compacted SiO₂ glass, one Kr atom, diffusion bottleneck of a single cell, in an Si9O9 ring, centered 2.16 Å from the closest atom of the guest-free glass, closest contact d(Kr–O) = 2.62 Å
functional: r²SCAN on r²SCAN+rVV10 geometries
remark: not checked against measurements; the glass is a bond-switching model
activation energy of permeability (peak of the lowest-barrier path across the glass, gas-phase reference): 3.42 eV
migration barrier from the lowest-energy site to the highest saddle point on the most favorable path through the glass: 2.84 eV